Computed values

FrAgUSe<sub>3</sub> (No. 63) by r2SCAN+rVV10 shifted to the HSE06 gap -> long-wavelength index of refraction 2.38, high-frequency dielectric constant 5.66, n(589 nm) 2.61, long-wavelength Δn 0.280, refractive-index anisotropy at 589 nm 0.529, lowest photon energy with direct absorption coefficient α$_{dir}$ ≥ 1 μm⁻¹ 2.29 eV
B$_{3}$CdO$_{6}$Rb (C2/c) by r2SCAN shifted to the HSE06 gap -> long-wavelength index of refraction 1.59, high-frequency dielectric constant 2.54, n(589 nm) 1.61, long-wavelength Δn 0.085, refractive-index anisotropy at 589 nm 0.088, reciprocal dispersive power 63